DFT results

At the r2SCAN+rVV10 on rev-vdW-DF2 geometries level, an ordered monolayer of the amine C18H39N (R-NH2 → RNH2*, R = octadecyl) on pristine (0001) facet of Co (molecules packed at 4.76 per nm², 1 to a cell) (remark: not checked against measurements; uncertain by about 0.2 μB) shows an adsorbate-induced shift in the spin moment of the FM slab of 0.0 μB per molecule.